Crystal, Symmetry, Theory, Result, experimental value
orthorhombic TiTaOs2, "Cmmm, no. 65", DFT (PBE), density 16.32 g/cm³; cohesive energy 8.05 eV/atom; states at Fermi level 0.56 per eV per atom, -
hexagonal Co4NiPt, "P-6, no. 174", DFT (r2SCAN), net moment 1.43 μB/atom, -
PbGeO3, Pm-3m, DFT (r2SCAN), density 9.61 g/cm³; energy above competing phases 177 meV/atom; cohesive energy 4.51 eV/atom, PbGeO3 (phase not stated): density 6.54 g/cm³ (single crystal)
trigonal Ba4Ca5P6, "P31m, no. 157", r2SCAN+rVV10, net moment 0.00 μB/atom, -
HeK2SiF6, Fm-3m, r2SCAN+rVV10, volume 13.3 Å³/atom, -
LiZnF3, Pnma, DFT (r2SCAN), net moment 0.00 μB/atom, -
orthorhombic ReIrGa2Al2, "F222, no. 22", r2SCAN with spin-orbit coupling, valley splitting of the valence edge in r2SCAN 0.000 meV, -
trigonal K4Li3As7Te7O42, "P312, no. 149", r2SCAN+rVV10, volume 12.9 Å³/atom, -
monoclinic Ca4Ni3C5, "C2/m, no. 12", DFT (r2SCAN), density 3.24 g/cm³; energy above competing phases 336 meV/atom; cohesive energy 4.96 eV/atom; states at Fermi level 0.28 per eV per atom, -
LiCeMg, P63/mmc, DFT (PBE), volume 24.7 Å³/atom, -
Tl2CuNiCl6, Cmcm, r2SCAN+U, net moment 0.00 μB/atom, -
LiMg3S2Br3, P3m1, r2SCAN+rVV10, volume 21.7 Å³/atom, -